First-principles data

PET-OMat-S (machine-learned potential) gives the (100) surface of TbPd2Ge2 (I4/mmm) (8.4 Å film) a surface energy γ of 1.13 J/m2.
MACE-MPA-0 (machine-learned potential) predicts that Ac4Cu4O4Se3S (I4mm) has a polycrystalline shear modulus in the Voigt-Reuss-Hill approximation of 31.83 GPa, an isotropic Young's modulus in the Voigt–Reuss–Hill (VRH) scheme of 82.08 GPa, a highest zone-center phonon frequency of the computed cell of 469.7 cm-1, an energy of mixing ΔE_mix (reference states: AcCuOS and AcCuOSe, both in space group P4/nmm) of -1.655 meV per atom, a VRH Poisson's ratio of 0.289 and a longitudinal wave speed cL in a polycrystal of 3.686 km s⁻¹.
vdW-DF2 predicts that V substituting for Hf (next to 4 S, 1 Se and 1 Te) in Hf5S6Se2Te2 (Cm) (1 in 10) (remark: doubtful) has a substitution energy E_sub of 2.37 eV.
r²SCAN gives a (110)-oriented film of InAuMg (approximately 9 Å thick) a work function of 4.14 eV.
HISS predicts that an orthorhombic Pb3S2Se(001) slab (Immm) (slab thickness = 12.7 Å) has a valence band maximum below the vacuum level of 5.01 eV.
PBEsol predicts that Hg on the Cd site in orthorhombic Bi2CdCa2 (Cmc2_1) (substitution level 1/6) has a substitution energy E_sub of 0.10 eV.
r²SCAN predicts that orthorhombic ordered Ta0.25Nb0.75S2 (Immm) (remark: doubtful: the cell and its end members may not have kept one structure) has an energy of mixing ΔE_mix (reference states: NbS2 and TaS2, both in space group P42/mnm) of -3.147 meV per atom.
PBEsol predicts that tetragonal Os2DySi2 (I4/mmm) has a unit cell dimension a of 4.116 angstrom and a c-axis lattice parameter of 9.655 angstrom.
rev-vdW-DF2 predicts that Ta on the W site (site 2 of 2) in orthorhombic MoW2NbS8 (Pmm2) (substitution level 1/4) has a density of electronic states g(E) within roughly 0.4 eV on either side of the Fermi level of 0.432 states/eV per atom.
EAM (force field) predicts that Fe3Co3Ni2 (Fmmm) has a polycrystalline shear modulus in the Voigt-Reuss-Hill approximation of 52.19 GPa, an isotropic Young's modulus in the Voigt–Reuss–Hill (VRH) scheme of 140.5 GPa, a VRH Poisson's ratio of 0.346, a longitudinal wave speed cL in a polycrystal of 5.105 km s⁻¹, a polycrystalline transverse sound velocity of 2.475 km s⁻¹ and a Debye temperature (elastic) of 369.6 K.
r²SCAN predicts that a neutral W-on-Ta antisite in tetragonal Mo5W2Ta (I4/mmm) (32 atoms per supercell) has a density of electronic states g(E) within roughly 0.4 eV on either side of the Fermi level of 0.468 states/eV per atom.
DD-RSH-CAM predicts that a neutral Se-on-Au antisite (2-fold site) in monoclinic AuScOSe (P2_1) (32 atoms per supercell) has a calculated largest Eg near the Fermi energy of 1.155 eV, a calculated energy separation between the highest filled and lowest empty states of 0.575 eV and a maximum local spin moment of 0.223 Bohr magnetons.